crystal  case  theory  remark  bond dissociation energy at 0 K [eV]
reaction AlCl(NH2)(g) → AlCl(g) + NH2(g)  -  PBE0-D3(BJ)//ωB97X-D3(BJ)  not checked against measurements  2.52
the gas-phase dissociation IrCp(PH3) → Ir(PH3) + Cp  -  B2GP-PLYP-D3(BJ)//ωB97X-D3(BJ)  not checked against measurements  3.30
gas-phase dissociation In(OMe)3 → In(OMe)2 + OCH3  -  CCSD(T)//ωB97X-D3(BJ)  not checked against measurements  2.97
the gas-phase dissociation SnHEt3 → SnEt3 + H  -  PBE0-D3(BJ)//ωB97X-D3(BJ)  not checked against measurements  3.08
the gas-phase dissociation SiHBr3 → SiBr3 + H  -  PBE0-D3(BJ)//ωB97X-D3(BJ)  not checked against measurements  3.52
reaction Y(SH)3(g) → Y(SH)2(g) + SH(g)  -  B2GP-PLYP-D3(BJ)//ωB97X-D3(BJ)  not checked against measurements  4.03
removal of one fluorine atom from an isolated RuHF2 molecule to leave RuHF  -  B2GP-PLYP-D3(BJ)//ωB97X-D3(BJ)  not checked against measurements; a ground state's spin is unsure  4.78
reaction V(SiH3)3(g) → V(SiH3)2(g) + SiH3(g)  -  CCSD(T)//ωB97X-D3(BJ)  not checked against measurements; some of this molecule's thresholds have a large triples correction  1.76
gas-phase dissociation SiH3(vinyl) → SiH2(vinyl) + H  -  CCSD(T)//ωB97X-D3(BJ)  not checked against measurements  3.84
removal of one chlorine atom from an isolated AlCl2(NiPr2) molecule to leave AlCl(NiPr2)  -  r2SCAN-D4//ωB97X-D3(BJ)  not checked against measurements  5.00
the gas-phase dissociation Co(CO)4 → Co(CO)3 + CO  -  PBE0-D3(BJ)//ωB97X-D3(BJ)  not checked against measurements  1.26
CCl → C + Cl (gas phase)  -  ωB97M-V//ωB97X-D3(BJ)  not checked against measurements  4.19
SbBr → Sb + Br (gas phase)  -  ωB97M-V//ωB97X-D3(BJ)  not checked against measurements  2.58
the gas-phase dissociation Ru(CO)(N2) → Ru(N2) + CO  -  B2GP-PLYP-D3(BJ)//ωB97X-D3(BJ)  not checked against measurements  2.36
removal of one chlorine atom from an isolated OsOCl2 molecule to leave OsOCl  -  ωB97M-V//ωB97X-D3(BJ)  not checked against measurements; includes a large, rough spin-orbit shift  3.71
the gas-phase dissociation MoO2Cl(NH2) → MoO2Cl + NH2  -  PBE0-D3(BJ)//ωB97X-D3(BJ)  not checked against measurements  3.89
removal of one hydrogen atom from an isolated BHBr molecule to leave BBr  -  ωB97M-V//ωB97X-D3(BJ)  not checked against measurements  2.68
removal of one chlorine atom from an isolated InCl3(NH3) molecule to leave InCl2(NH3)  -  PBE0-D3(BJ)//ωB97X-D3(BJ)  not checked against measurements  3.94
removal of one fluorine atom from an isolated SiH3F molecule to leave SiH3  -  PBE0-D3(BJ)//ωB97X-D3(BJ)  not checked against measurements  6.17
gas-phase dissociation HfH(NMe2) → Hf(NMe2) + H  -  r2SCAN-D4//ωB97X-D3(BJ)  not checked against measurements; the spin-orbit correction may lower a closed shell slightly too much  2.96
the gas-phase dissociation HfMeCl2 → HfCl2 + CH3  -  CCSD(T)//ωB97X-D3(BJ)  not checked against measurements; spin-contaminated  3.03
the gas-phase dissociation In(NHMe)3 → In(NHMe)2 + NHMe  -  ωB97M-V//ωB97X-D3(BJ)  not checked against measurements  2.70
removal of one fluorine atom from an isolated SiF2 molecule to leave SiF  -  ωB97M-V//ωB97X-D3(BJ)  not checked against measurements  6.67
the gas-phase dissociation Hf(EtCp)(NMe2) → Hf(NMe2) + EtCp  -  B2GP-PLYP-D3(BJ)//ωB97X-D3(BJ)  not checked against measurements  4.23
gas-phase dissociation Al(iPr)2 → Al(iPr) + iPr  -  CCSD(T)//ωB97X-D3(BJ)  not checked against measurements  1.45
removal of one oxygen atom from an isolated Ti(O)H molecule to leave TiH  -  r2SCAN-D4//ωB97X-D3(BJ)  not checked against measurements  7.05
gas-phase dissociation CaMe → Ca + CH3  -  B2GP-PLYP-D3(BJ)//ωB97X-D3(BJ)  not checked against measurements  1.36
CHFCFCF2 + F dissociation channel of the isolated CF3CF=CHF molecule  parent molecule: (Z)-1,2,3,3,3-pentafluoropropene  B2GP-PLYP-D3(BJ)//ωB97X-D3(BJ)  not checked against measurements  4.99
reaction SiH2(SH)(g) → SiH2(g) + SH(g)  -  B2GP-PLYP-D3(BJ)//ωB97X-D3(BJ)  not checked against measurements  2.88
gas-phase dissociation TaCl4(NEt2) → TaCl4 + NEt2  -  B2GP-PLYP-D3(BJ)//ωB97X-D3(BJ)  not checked against measurements  3.56
gas-phase dissociation SiH2(iBu) → SiH(iBu) + H  -  r2SCAN-D4//ωB97X-D3(BJ)  not checked against measurements  3.12
the gas-phase dissociation YCl3(OH2) → YCl3 + H2O  -  ωB97M-V//ωB97X-D3(BJ)  not checked against measurements  1.18